Calculated properties

bare Ru(0001) slab, bis(ethylcyclopentadienyl)ruthenium adsorbed on a full inhibitor layer of butylsilane (bound by SiH3(nBu) → SiC4H10* + H2; 6.3 per nm²), 1.57 nm² cell by transition-state theory on r2SCAN+rVV10 (remark: not checked against measurements; the reference layer relaxed to a lower form; with estimated vibrations) → k_B T² d ln k_des/dT for molecular desorption at 250 °C 0.57 eV, log10(ν_des / s⁻¹) for desorption of the intact molecule at 250 °C 18.2, log10(k_des/s⁻¹) for molecular desorption at 150 °C 11.4, log10(k_des/s⁻¹) for molecular desorption at 250 °C 12.7
pristine TiN(100), tetrakis(tert-butoxo)hafnium adsorbed, 1.78 nm² cell by transition-state theory on r2SCAN+rVV10 (remark: not checked against measurements) → k_B T² d ln k_des/dT for molecular desorption at 250 °C 3.66 eV, log10(ν_des / s⁻¹) for desorption of the intact molecule at 250 °C 25.3, log10(k_des/s⁻¹) for molecular desorption at 150 °C -18.3, log10(k_des/s⁻¹) for molecular desorption at 250 °C -10.0, log10(k_des/s⁻¹) for molecular desorption at 350 °C -4.3, log10(k_des/s⁻¹) for molecular desorption at 450 °C -0.3
bare Mo(110) slab, tricarbonyl(cycloheptatriene)molybdenum adsorbed on a full inhibitor layer of acetic acid (bound by AcOH → C2H3O* + O* + ½ H2; 3.9 per nm²), less one molecule per cell,, 1.54 nm² cell by transition-state theory on rev-vdW-DF2//r2SCAN+rVV10 (remark: not checked against measurements; with estimated vibrations) → k_B T² d ln k_des/dT for molecular desorption at 250 °C 1.59 eV, log10(k_des/s⁻¹) for molecular desorption at 150 °C 2.4, log10(k_des/s⁻¹) for molecular desorption at 250 °C 6.0, log10(k_des/s⁻¹) for molecular desorption at 350 °C 8.5
non-crystalline SiO2 with 4.1 surface OH groups per square nanometer, bis(1-dimethylamino-2-propoxo)copper adsorbed on a full inhibitor layer of (dimethylamino)trimethylsilane (bound by SiMe3(NMe2) + H* → SiC3H9* + C2H7N; 2.8 per nm²), less one molecule per cell,, 1.45 nm² cell by transition-state theory on ωB97M-V//r2SCAN+rVV10 (remark: not checked against measurements; one patch of a glass that a learned potential made; the slab has a lower form; with estimated vibrations) → k_B T² d ln k_des/dT for molecular desorption at 250 °C 1.14 eV, log10(k_des/s⁻¹) for molecular desorption at 150 °C 5.4, log10(k_des/s⁻¹) for molecular desorption at 250 °C 8.0, log10(k_des/s⁻¹) for molecular desorption at 350 °C 9.8
non-crystalline HfO2 with 6.7 surface OH groups per square nanometer, diethylzinc adsorbed on a full inhibitor layer of aniline (bound by aniline + OH* → C6H6N* + H2O; 4.2 per nm²), 1.19 nm² cell by transition-state theory on HSE06-D3(BJ)//r2SCAN+rVV10 (remark: not checked against measurements; one patch of a glass that a learned potential made; with estimated vibrations) → k_B T² d ln k_des/dT for molecular desorption at 250 °C 0.51 eV, log10(k_des/s⁻¹) for molecular desorption at 150 °C 10.9, log10(k_des/s⁻¹) for molecular desorption at 250 °C 12.1, log10(k_des/s⁻¹) for molecular desorption at 350 °C 12.9
bare Cu(111) slab, tricarbonyl(trimethylenemethane)ruthenium adsorbed on a full inhibitor layer of butyl(dimethylamino)dimethylsilane (bound by SiMe2(nBu)(NMe2) → SiC8H20N* + ½ H2; 1.3 per nm²), less one molecule per cell,, 1.48 nm² cell by transition-state theory on rev-vdW-DF2//r2SCAN+rVV10 (remark: not checked against measurements; with estimated vibrations) → k_B T² d ln k_des/dT for molecular desorption at 250 °C 0.58 eV, log10(k_des/s⁻¹) for molecular desorption at 150 °C 11.1, log10(k_des/s⁻¹) for molecular desorption at 250 °C 12.5
bare W(110) slab, bis(cyclopentadienyl)dimethylhafnium adsorbed on a full inhibitor layer of aniline (bound by aniline → C6H6N* + ½ H2; 2.7 per nm²), less one molecule per cell,, 1.48 nm² cell by transition-state theory on rev-vdW-DF2//r2SCAN+rVV10 (remark: not checked against measurements; with estimated vibrations) → k_B T² d ln k_des/dT for molecular desorption at 250 °C 0.82 eV, log10(k_des/s⁻¹) for molecular desorption at 150 °C 8.0, log10(k_des/s⁻¹) for molecular desorption at 250 °C 9.9, log10(k_des/s⁻¹) for molecular desorption at 350 °C 11.2
non-crystalline InGaZnO4 with 6.9 surface OH groups per square nanometer, bis(ethylcyclopentadienyl)ruthenium adsorbed on a full inhibitor layer of aniline (bound by aniline + OH* → C6H6N* + H2O; 4.3 per nm²), less one molecule per cell,, 1.16 nm² cell by transition-state theory on r2SCAN+rVV10 (remark: not checked against measurements; crowded by its periodic images; one patch of a glass that a learned potential made; the slab has a lower form; with estimated vibrations) → k_B T² d ln k_des/dT for molecular desorption at 250 °C 0.75 eV, log10(ν_des / s⁻¹) for desorption of the intact molecule at 250 °C 18.2, log10(k_des/s⁻¹) for molecular desorption at 150 °C 9.2, log10(k_des/s⁻¹) for molecular desorption at 250 °C 11.0, log10(k_des/s⁻¹) for molecular desorption at 350 °C 12.1
OH/H-terminated Si0.5Ge0.5(100) (Si-OH and Ge-H on every dimer, alternating from side to side along the row), HfCl4 adsorbed, 1.22 nm² cell by transition-state theory on rev-vdW-DF2//r2SCAN+rVV10 (remark: not checked against measurements; one random arrangement of the alloy) → k_B T² d ln k_des/dT for molecular desorption at 250 °C 0.94 eV, log10(k_des/s⁻¹) for molecular desorption at 150 °C 5.9, log10(k_des/s⁻¹) for molecular desorption at 250 °C 8.1, log10(k_des/s⁻¹) for molecular desorption at 350 °C 9.5, log10(k_des/s⁻¹) for molecular desorption at 450 °C 10.6
a-Ta2O5 (4.7 OH nm⁻²) holding the O-Ru(C5H5)* left by the reaction of bis(cyclopentadienyl)ruthenium with O-H*, which releases cyclopentadiene, H2 adsorbed, 1.27 nm² cell by transition-state theory on r2SCAN+rVV10 (remark: not checked against measurements; a bond of the adsorbed molecule is much longer than in the gas; one patch of a glass that a learned potential made; the reference surface relaxed to a lower form; the slab has a lower form) → k_B T² d ln k_des/dT for molecular desorption at 250 °C 0.42 eV, log10(ν_des / s⁻¹) for desorption of the intact molecule at 250 °C 15.5, log10(k_des/s⁻¹) for molecular desorption at 150 °C 10.4, log10(k_des/s⁻¹) for molecular desorption at 250 °C 11.4, log10(k_des/s⁻¹) for molecular desorption at 350 °C 12.0, log10(k_des/s⁻¹) for molecular desorption at 450 °C 12.5
bare Rh(111) slab, tetrakis(dimethylamido)hafnium adsorbed on a full inhibitor layer of (dimethylamino)trimethylsilane (bound by SiMe3(NMe2) → SiC5H14N* + ½ H2; 2.0 per nm²), less one molecule per cell,, 0.99 nm² cell by transition-state theory on r2SCAN+rVV10 (remark: not checked against measurements; r2SCAN+rVV10's magnetism here may be an artefact; with estimated vibrations) → k_B T² d ln k_des/dT for molecular desorption at 250 °C 1.15 eV, log10(ν_des / s⁻¹) for desorption of the intact molecule at 250 °C 19.1, log10(k_des/s⁻¹) for molecular desorption at 150 °C 5.3, log10(k_des/s⁻¹) for molecular desorption at 250 °C 8.0, log10(k_des/s⁻¹) for molecular desorption at 350 °C 9.8
non-crystalline Al2O3 with 7.2 surface OH groups per square nanometer, MoCl5 adsorbed on a full inhibitor layer of pinacolborane (bound by HBpin + H* → BC6H12O2* + H2; 2.7 per nm²), less one molecule per cell,, 1.11 nm² cell by transition-state theory on optB88-vdW//r2SCAN+rVV10 (remark: not checked against measurements; one patch of a glass that a learned potential made; the slab has a lower form; with estimated vibrations) → k_B T² d ln k_des/dT for molecular desorption at 400 °C 1.35 eV, log10(k_des/s⁻¹) for molecular desorption at 250 °C 6.0, log10(k_des/s⁻¹) for molecular desorption at 400 °C 8.9, log10(k_des/s⁻¹) for molecular desorption at 550 °C 10.7
β-Si3N4(0001) with 6.0 OH and 6.0 NH per nm², carrying the product of O-H* + RuCpEt(CO)2 → O-Ru(C5H5)(CO)2* + C2H6, H2 adsorbed, 1.50 nm² cell by transition-state theory on optB88-vdW//r2SCAN+rVV10 (remark: not checked against measurements; the slab has a lower form) → k_B T² d ln k_des/dT for molecular desorption at 250 °C 0.02 eV, log10(k_des/s⁻¹) for molecular desorption at 150 °C 12.6, log10(k_des/s⁻¹) for molecular desorption at 250 °C 12.7, log10(k_des/s⁻¹) for molecular desorption at 350 °C 12.7, log10(k_des/s⁻¹) for molecular desorption at 450 °C 12.7
wurtzite CoO(0001) with 5.7 bridging OH per nm² (a model of cobalt's native oxide), carrying the product of Ru(dmbd)(CO)3 → Ru(dmbd)(CO)2* + CO, H2 adsorbed, 1.40 nm² cell by transition-state theory on optB88-vdW//r2SCAN+rVV10 (remark: not checked against measurements; this method nearly closes the oxide's gap) → k_B T² d ln k_des/dT for molecular desorption at 250 °C 0.01 eV, log10(k_des/s⁻¹) for molecular desorption at 150 °C 12.9, log10(k_des/s⁻¹) for molecular desorption at 250 °C 12.9, log10(k_des/s⁻¹) for molecular desorption at 350 °C 13.0, log10(k_des/s⁻¹) for molecular desorption at 450 °C 12.9
amorphous WO3 with 4.1 OH per nm² (a model of tungsten's native oxide), tricarbonyl(trimethylenemethane)ruthenium adsorbed on a full inhibitor layer of 3-hexyne (bound by hexyne + H* → C6H11*; 2.7 per nm²), less one molecule per cell,, 1.46 nm² cell by transition-state theory on HSE06-D3(BJ)//r2SCAN+rVV10 (remark: not checked against measurements; one patch of a glass that a learned potential made; with estimated vibrations) → k_B T² d ln k_des/dT for molecular desorption at 250 °C 0.63 eV, log10(k_des/s⁻¹) for molecular desorption at 150 °C 10.0, log10(k_des/s⁻¹) for molecular desorption at 250 °C 11.5, log10(k_des/s⁻¹) for molecular desorption at 350 °C 12.4
OH/4H-SiC(0001) (one OH on every first-layer Si), tetrakis(ethylmethylamido)hafnium adsorbed, 1.80 nm² cell by transition-state theory on HSE06-D3(BJ)//r2SCAN+rVV10 (remark: not checked against measurements; on the hexagonally stacked one of this polytype's two terraces) → k_B T² d ln k_des/dT for molecular desorption at 250 °C 0.73 eV, log10(k_des/s⁻¹) for molecular desorption at 150 °C 10.9, log10(k_des/s⁻¹) for molecular desorption at 250 °C 12.6
model native oxide of Mo: a-MoO3, 4.1 OH nm⁻², dimethylbis(methylcyclopentadienyl)hafnium adsorbed, 1.46 nm² cell by transition-state theory on HSE06-D3(BJ)//r2SCAN+rVV10 (remark: not checked against measurements; one patch of a glass that a learned potential made) → k_B T² d ln k_des/dT for molecular desorption at 250 °C 0.83 eV, log10(k_des/s⁻¹) for molecular desorption at 150 °C 7.6, log10(k_des/s⁻¹) for molecular desorption at 250 °C 9.6, log10(k_des/s⁻¹) for molecular desorption at 350 °C 10.8, log10(k_des/s⁻¹) for molecular desorption at 450 °C 11.7
bare C54-phase TiSi2(001), MoO2Cl2 adsorbed on a full inhibitor layer of butylphosphonic acid (bound by BuPO3H2 → PC4H10O3* + H*; 3.8 per nm²), less one molecule per cell,, 1.57 nm² cell by transition-state theory on optB88-vdW//r2SCAN+rVV10 (remark: not checked against measurements; the slab has a lower form; with estimated vibrations) → k_B T² d ln k_des/dT for molecular desorption at 400 °C 1.45 eV, log10(k_des/s⁻¹) for molecular desorption at 250 °C 3.9, log10(k_des/s⁻¹) for molecular desorption at 400 °C 7.1, log10(k_des/s⁻¹) for molecular desorption at 550 °C 9.0